formula  space group  case  theory  remark  result
L12-ordered NiPt₃  -  -  HSE06  doubtful  softest optical mode frequency at q = 0 (negative if unstable) 116.4 cm-1
RbYO₂  P6₃/mmc, No. 194  -  r²SCAN  -  softest optical mode frequency at q = 0 (negative if unstable) 51.53 cm-1; mean phonon thermal conductivity κ_ph at a temperature of 300 K 8.677 W/(m·K); lattice thermal conductivity κ_⊥ (normal to c) at 300 K 10.16 W/(m·K); phonon thermal conductivity along the c-axis at 300 K 5.714 W/(m·K); average lattice thermal conductivity of the isotopically pure crystal at 300 K 8.768 W/(m·K)
Ni4Au  R-3m  at 6 GPa  CHGNet 0.3.0 (machine-learned potential)  -  softest optical mode frequency at q = 0 (negative if unstable) 22.04 cm-1
ordered InAs₀.₈Sb₀.₂  R3m, No. 160  under uniaxial strain of +1.5% in the [112̄0] direction, other dimensions fixed  r²SCAN  -  softest optical mode frequency at q = 0 (negative if unstable) 29.02 cm-1